Al1 Hf2 Mn2 N5 in R3m, rhombohedral | r2SCAN meta-GGA | bulk modulus: 188 GPa
S3 Se1 Zn4(331) in P-43m, cubic | r2SCAN meta-GGA | surface energy: 0.68 J/m2
Al1 Be2 in Fd-3m, cubic | r2SCAN meta-GGA | magnetic moment: 0.00 μB/atom
Hf1 Si1 in Cmcm, orthorhombic | r2SCAN meta-GGA | density: 10.17 g/cm³ | energy above competing phases: -81 meV/atom | cohesive energy: 6.37 eV/atom | states at Fermi level: 0.219 per eV per atom [experimental value: Hf1 Si1 (FeB type, Pnma): density = 10.27 g/cm³]
GaAlO3 in R3c | r2SCAN meta-GGA | volume: 9.0 Å³/atom
Hf1 Os2 Si1 in Fm-3m, cubic | r2SCAN meta-GGA | shear modulus: 118 GPa | Young's modulus: 310 GPa
Nd1 O6 Ta1 Ti1 in C2, monoclinic | r2SCANh (remark: 4f levels left out) | calculated band gap: 4.83 eV
Ca1 N2 Sn1 in R-3m, rhombohedral | r2SCAN+rVV10 | magnetic moment: 0.00 μB/atom
Al6 Au2 Pt1 in P-3m1, trigonal | r2SCAN meta-GGA | least plasma energy over polarisations: 6.78 eV | ratio of the second-greatest to the greatest of the three principal plasma energies: 1 | share of sunlight that a flat surface absorbs: 23 % | transmittance of daylight through a film 10 nm thick: 69 % | plasmonic quality −ε1/ε2 at 633 nm: 3.79 | reflectance at 633 nm: 87 %
Cu1 S2 Zn1 in P3m1, trigonal | r2SCAN meta-GGA | contrast of the reflectance between polarisations at 633 nm: 13 points | mean ε2 of the transitions between bands from 800 to 2500 nm: 11.6 | mean absorption of a small sphere in water from 700 to 1350 nm: 35.3 μm² per μm³ | mean absorption of a small sphere in water from 400 to 700 nm: 8.2 μm² per μm³
As2 Bi1 Cs3 In2 in Cmce, orthorhombic | r2SCAN+rVV10 | density: 5.33 g/cm³ | energy above competing phases: 25 meV/atom | cohesive energy: 2.59 eV/atom
Be2 S1 Se1 in P-4m2, tetragonal | HSE06 hybrid DFT | calculated least direct gap: 3.61 eV | calculated band gap with spin-orbit coupling: 3.26 eV | density: 3.43 g/cm³ | energy above competing phases: 16 meV/atom
Bi2 Tl1 in P6/mmm, hexagonal | r2SCAN+rVV10 | bulk modulus: 48 GPa
Al1 Cu3 in I4/mmm, tetragonal | r2SCAN meta-GGA | magnetic moment: 0.00 μB/atom
B1 Li1 O2 in C2/m, monoclinic, gap: HSE06, wavelength: 589, thickness: 500 | r2SCAN meta-GGA | calculated Kane energy of the transition across the least direct gap: 0.00 eV
Al1 B1 W1(111) in Cmcm, orthorhombic | r2SCAN meta-GGA | surface energy: 2.17 J/m2